Q: What does HSE06 give for LiSrAlSb2 (space group P3m1)?
A: The computed band gap is 0.44 eV.

Task: estimate the r²SCAN result for Li7Sn2 (space group Cmmm).
Answer: density ρ 2.98 g/cm3, signed distance to the hull of all other phases (positive above) 3 meV/atom, E_coh 2.36 eV per atom and D(EF) 0.14 per eV per atom
When it is measured, the density is 2.99 g/cm³ (orthorhombic, directly measured density).

Task: estimate the GGA-PBE result for orthorhombic BeLiCl₃ (space group Cmc2₁, #36).
Answer: formation energy from the elements -1.61 eV per atom

Q: What does r2SCAN+rVV10 give for orthorhombic SnCu₂Te₃ (space group Imm2, #44)?
A: The density ρ is 6.16 g/cm3, the signed distance to the hull of all other phases (positive above) is 18 meV/atom and the E_coh is 3.36 eV per atom.
In the lab, SnCu2Te3 (cubic, F-43m) shows a density of 6.28 g/cm³ (calculated from X-ray cell).